CdMgP₄Sn₂ (I4̄, no. 82) by HISS → calculated minimum vertical band gap 2.057 eV
α-Ti (P6₃/mmc, no. 194), biaxially strained by +1% in the (101̄0) plane by HSE03 → density of states within about 0.2 eV of the Fermi energy 0.662 states/eV per atom, avg. Fermi velocity v_F 3.745 10⁵ m/s